Computed values

At the transition-state theory on ωB97M-V//r2SCAN+rVV10 level, dichlorodimethylsilane adsorbed on a-SiO2 slab with 4.1 surface OH per nm² (A = 1.45 nm², P = 10 Pa) (remark: not checked against measurements; one patch of a glass that a learned potential made; the slab has a lower form) shows a log10 of the equilibrium fractional coverage of the molecular (non-dissociated) precursor state at 250 °C, ignoring its reactions of -5.1. At the transition-state theory on ωB97M-V//r2SCAN+rVV10 level, (cyclopentadienyl)tris(dimethylamido)hafnium adsorbed on a full inhibitor layer of 1,2,4-triazole (bound by triazole + NH2* → C2H2N3* + NH3; 3.4 per nm²) on NH2/NH-terminated amorphous Si3N4 (4.3 NH2/nm², 4.3 NH/nm²) (A = 1.16 nm², P = 10 Pa) (remark: not checked against measurements; one patch of a glass that a learned potential made; the slab has a lower form; with estimated vibrations) shows a log10 of the equilibrium fractional coverage of the molecular (non-dissociated) precursor state at 250 °C, ignoring its reactions of -8.0. According to transition-state theory on optB88-vdW//r2SCAN+rVV10, bis(cyclopentadienyl)ruthenium adsorbed on a full inhibitor layer of butanal (bound by butanal → C4H7O* + ½ H2; 3.8 per nm²), less one molecule per cell, on clean ruthenium (0001) surface (A = 1.57 nm², P = 10 Pa) (remark: not checked against measurements; with estimated vibrations) has a log10 of the equilibrium fractional coverage of the molecular (non-dissociated) precursor state at 250 °C, ignoring its reactions of -3.4. At the transition-state theory on r2SCAN+rVV10 level, pyrrole adsorbed on clean molybdenum (110) surface (A = 1.12 nm², P = 10 Pa) shows a log10 of the equilibrium fractional coverage of the molecular (non-dissociated) precursor state at 250 °C, ignoring its reactions of 0.0.